DFT results

* BiInRuO6 (#163): r2SCAN meta-GGA bandwidth of the spin-wave dispersion 79 meV
* Sc6IrSn2 (#189): r2SCAN meta-GGA bandwidth of the spin-wave dispersion 173 meV